optB88-vdW//rev-vdW-DF2 run on reaction Ru(hfac)2(CO)* → Ru(hfac)(CO)* + hfac* on Ru(0001), hfac: hexafluoroacetylacetonate (remark: this method puts whole depositions too far uphill) finished: reaction energy (each species adsorbed separately) = 0.13 eV